Simulation summary

| compound | system | functional | remark | result |
|---|---|---|---|---|
| m-HfO2(-111) (bare, then O exchanged for 2 F, 10.7/nm²) | recoil ejection of HfF5 from the surface, collective kick of the HfF5 unit (shared ligands in) along the surface normal, outward, 2 Hf–F and 3 F–Hf bonds to the surface, Hf at −1.89 Å relative to the highest atom, 1.31 nm² cell, 0 K, one 8.789 eV trajectory | r2SCAN molecular dynamics | may be off, as the trajectory didn't conserve energy well | outgoing polar angle θ_out of HfF4 at the point of escape 3 degrees; E∥ of HfF4 as it clears the surface 0.00 eV; KE_rot + KE_vib of HfF4 as it clears the surface 1.02 eV; Ek(slab) when the HfF4 gets clear of the surface 2.34 eV; maximum slab-atom displacement d_max as the HfF4 clears the surface 1.21 angstrom |
| rearranged form of amorphous Al2O3 with OH, then modified (added HF: 7.2 per nm²) | recoil ejection of AlF2 from the surface, kick along the outward normal to the group AlF2 as a whole, which has 1 Al-O and 2 Al-F bonds to the surface and whose Al lies 1.99 Å below the highest atom, 1.11 nm² cell at 0 K, one trajectory after a recoil of 11.28 eV | r2SCAN molecular dynamics | may be off, as the trajectory didn't conserve energy well; a learned potential made the glass | outgoing polar angle θ_out of AlF3 at the point of escape 15 degrees; E∥ of AlF3 as it clears the surface 0.13 eV; KE_rot + KE_vib of AlF3 as it clears the surface 1.46 eV; Ek(slab) when the AlF3 gets clear of the surface 2.24 eV; maximum slab-atom displacement d_max as the AlF3 clears the surface 3.16 angstrom |
| clean Si(100)-p(2×2) buckled-dimer surface after addition of 10.2 Cl atoms per nm² | recoil ejection of Cl from the surface, 3.683 eV primary knock-on atom Cl in the topmost position, 1 Cl–Si bond to the slab, directed along the normal toward vacuum, 1.18 nm² cell, 0 K, one simulation | r2SCAN molecular dynamics | - | outgoing polar angle θ_out of Cl3Si at the point of escape 36 degrees; E∥ of Cl3Si as it clears the surface 0.08 eV; KE_rot + KE_vib of Cl3Si as it clears the surface 0.54 eV; Ek(slab) when the Cl3Si gets clear of the surface 0.23 eV; maximum slab-atom displacement d_max as the Cl3Si clears the surface 0.25 angstrom |